Computed values

At the transition-state theory on rev-vdW-DF2//r2SCAN+rVV10 (no better than guessing on published processes) level, the initial uptake of bis(cyclopentadienyl)ruthenium after the inhibitor pyridine (100 Pa; a layer with a one-molecule gap in each cell wherever it stays) on clean Cu(111) vs. methylated amorphous SiO₂ as a proxy for SiOCH, with Si-CH₃ and OH densities of 2.8 and 1.4 nm⁻² (precursor partial pressure 10 Pa) (remark: this method missed its lab check on sticking probabilities; first steps on ideal surfaces, not a film's selectivity; one patch of a glass that a learned potential made; the slab may have a lower form; this approach missed its lab check on selectivity; uptake on Cu(111) is rough; uptake on SiOCH may be too low) shows a decadic logarithm of the uptake rate ratio r(Cu(111))/r(SiOCH) at 150 °C of 14.1, a decadic logarithm of the uptake rate ratio r(Cu(111))/r(SiOCH) at 250 °C of 10.6 and a decadic logarithm of the uptake rate ratio r(Cu(111))/r(SiOCH) at 350 °C of 8.5.